DFT results

Pb2SnI6 (space group P3m1), Al substituting for Pb (site 2 of 2), 1 in 8 by HSE06@PBE -> calculated maximum gap around the Fermi energy 1.252 eV, calculated energy separation between the highest filled and lowest empty states 0.637 eV
ordered Ta$_{0.8}$Nb$_{0.2}$C, (100) slab, thickness ≈ 9 Å, indexed as {211} in the underlying cubic cell, W substituted for the outermost Ta by PBE -> mean NN distance 2.094 Å, thickness between the outermost atoms 7.928 Å, nearest-neighbour separation between a substitutional atom and the host film 1.985 Å
NiAs-type chromium antimonide, (11$\bar{2}$0) facet, 8.0 Å thick by PBEsol (remark: doubtful: it includes the strain energy of another functional's geometry) -> specific surface energy 1.21 J/m2
rock-salt cesium chloride (space group Fm$\bar{3}$m), (001) facet, 10.4 Å thick by r²SCAN+D3(BJ) (remark: doubtful: it includes the strain energy of another functional's geometry) -> specific surface energy 0.15 J/m2